First-principles data

compound; symmetry; system; method; calculated Eg^dir [eV]
Cs2ClI(10-10) surface; R-3m, rhombohedral; 10.1 Å film; PBE0@PBE; 4.782
Al3PAs2; Imm2, orthorhombic; -; HSE06@PBE; 2.295
ZnMgSe2; R3m, rhombohedral; -; DFT (PBEsol); 1.566
ZrHf2Se6; C2/m, monoclinic; sheet, 3 layers; DFT (PBEsol); 0.286